| Crystal | Symmetry | System | Method | Result |
|---|---|---|---|---|
| monoclinic TaV5C4 | C2/m | hydrogen interstitial (H_i) | r²SCAN | binding energy for single-H insertion 0.66 eV; ΔV on adding one H atom 0.7 Å³; change in total magnetization of the cell upon insertion of one H atom 0.00 μ_B |
| tetragonal Ho5Tl3 | I4/mcm | (102) facet | r²SCAN | E_vac − EF 3.55 eV |
| trigonal HfTaN | P3m1 | - | r²SCAN | density 14.50 g/cm3; energy relative to competing phases 78 meV/atom; cohesive energy (E_coh) 7.57 eV/atom; total DOS at the Fermi energy 0.20 per eV per atom |
| orthorhombic ScC | Pnma | (001) facet | GGA-PBEsol | E_vac − EF 3.31 eV |